Calculated properties

Within HSE06, EuAuAs (P63/mmc) (remark: doubtful: it includes the strain energy of another functional's geometry) is found to have a formation energy of -1.01 eV/atom.
Hg$_{4}$SSe$_{4}$TeZn$_{2}$ (No. 8) (2 + 2 superlattice) was studied in PBEsol+D3 (remark: doubtful: it includes the strain energy of another functional's geometry), where its formation energy equals -0.25 eV/atom.
Within r²SCAN-L, Ir$_{5}$Ti (No. 65) (remark: doubtful: it includes the strain energy of another functional's geometry) is found to have a formation energy of -0.46 eV/atom.
Within LDA, NbS$_{4}$Ta (No. 187) (3 + 3 superlattice) (remark: doubtful: it includes the strain energy of another functional's geometry) is found to have a formation energy of -1.20 eV/atom.
rhombohedral copper scandium oxide was studied in LDA, where its formation energy equals -2.66 eV/atom.
Within r²SCAN, La$_{2}$PSe$_{2}$TeY$_{2}$ (No. 10) (2 + 2 superlattice) is found to have a formation energy of -1.98 eV/atom.
Within r²SCAN, BaO$_{3}$Sb (No. 12) is found to have a formation energy of -2.27 eV/atom.
MnCo2 (Fd-3m) was studied in PBEsol, where its formation energy equals 0.15 eV/atom.